DFT results

Calculations on Ni2IrSi6 (space group Immm) with optB86b-vdW yield a volume of 14.0 Å³ per atom. Calculations on ordered Ga0.25Al0.75N (space group Pm) (under uniaxial strain of -2% in the [100] direction) with PET-MAD-S 1.6 (machine-learned potential) yield a volume of 10.5 Å³ per atom. With PBEsol, we obtain for LuRhCo (space group Imma) (+1.5% biaxial strain in the (001) plane) a lattice constant a of 4.946 Å, a lattice constant b of 5.338 Å, a lattice constant c of 7.042 Å, a density of 12.03 g/cm³, a mean distance to the nearest neighbour of 2.628 Å and a shortest distance from Rh to its first shell of neighbours of 2.532 Å. With MACE-MPA-0 (machine-learned potential), we obtain for PbMgLi2 (space group P63/mmc) a bulk modulus of 29 GPa.